With BEEF-vdW, we obtain for Ta6GaSb (Pm-3) an electronic density of states near the Fermi level (within about 0.4 eV) of 0.979 states/eV per atom.
With HSE06, we obtain for O substituting for F in RbScHgF6 (P312) (16.7% O) a relative change in mean atomic volume of 2.224 %.